DFT results

beta-KBH₄ / r²SCAN / ρ 1.25 g cm⁻³ / energy relative to the most stable decomposition products -126 meV atom⁻¹ / atomization energy per atom 3.19 eV atom⁻¹; vs expt.: KBH4 (Fm-3m): density 1.18 g/cm³
CsReON₂ (#57) / r²SCAN / ρ 5.78 g cm⁻³ / atomization energy per atom 4.98 eV atom⁻¹
ScHfNb₂CN₃ (#156) / r²SCAN / ρ 8.63 g cm⁻³ / energy relative to the most stable decomposition products -3 meV atom⁻¹ / atomization energy per atom 7.24 eV atom⁻¹ / total DOS at the Fermi energy 0.01 per eV per atom
LaNi₄Cu₂Ge₂ (#63) / r²SCAN / ρ 7.95 g cm⁻³ / energy relative to the most stable decomposition products 127 meV atom⁻¹ / atomization energy per atom 4.49 eV atom⁻¹ / total DOS at the Fermi energy 0.67 per eV per atom
Hf₄TiN₄Cl (#164) / GGA-PBE / ρ 10.34 g cm⁻³ / energy relative to the most stable decomposition products 18 meV atom⁻¹ / atomization energy per atom 6.93 eV atom⁻¹ / total DOS at the Fermi energy 0.40 per eV per atom
YPt5Bi (R-3m) / r²SCAN / ρ 16.08 g cm⁻³ / energy relative to the most stable decomposition products 103 meV atom⁻¹ / atomization energy per atom 5.57 eV atom⁻¹ / total DOS at the Fermi energy 0.57 per eV per atom
Si2N3H3F2 (Fdd2) / r²SCAN / ρ 2.13 g cm⁻³ / energy relative to the most stable decomposition products 63 meV atom⁻¹ / atomization energy per atom 4.70 eV atom⁻¹
Cs₂CdFe(CN)₆ (#225) / r2SCAN+rVV10 / ρ 3.23 g cm⁻³ / energy relative to the most stable decomposition products 24 meV atom⁻¹ / atomization energy per atom 5.38 eV atom⁻¹
CsUF₄ (#62) / r²SCAN / ρ 6.87 g cm⁻³ / energy relative to the most stable decomposition products -32 meV atom⁻¹ / atomization energy per atom 5.27 eV atom⁻¹
Ba₂Cu₂ThS₅ (#12) / r²SCAN / ρ 5.49 g cm⁻³ / energy relative to the most stable decomposition products -48 meV atom⁻¹ / atomization energy per atom 5.06 eV atom⁻¹
CuFeF₄ (#140) / r²SCAN / ρ 5.05 g cm⁻³ / energy relative to the most stable decomposition products 116 meV atom⁻¹ / atomization energy per atom 4.10 eV atom⁻¹ / total DOS at the Fermi energy 0.58 per eV per atom
Sc2IrHg (Fm-3m) / GGA-PBE / ρ 10.49 g cm⁻³ / energy relative to the most stable decomposition products 84 meV atom⁻¹ / atomization energy per atom 4.58 eV atom⁻¹ / total DOS at the Fermi energy 0.59 per eV per atom
tetragonal MnCuAs / r2SCAN+rVV10 / ρ 7.22 g cm⁻³ / energy relative to the most stable decomposition products 55 meV atom⁻¹ / atomization energy per atom 3.80 eV atom⁻¹ / total DOS at the Fermi energy 0.15 per eV per atom
CsAgAu₂S₂ (#63) / r2SCAN+rVV10 / ρ 6.72 g cm⁻³ / atomization energy per atom 3.41 eV atom⁻¹
UBe (#63) / r²SCAN / ρ 13.39 g cm⁻³ / atomization energy per atom 4.46 eV atom⁻¹ / total DOS at the Fermi energy 1.064 per eV per atom
AlB₄O₆N (#216) / r²SCAN / ρ 3.32 g cm⁻³ / energy relative to the most stable decomposition products 8 meV atom⁻¹ / atomization energy per atom 6.75 eV atom⁻¹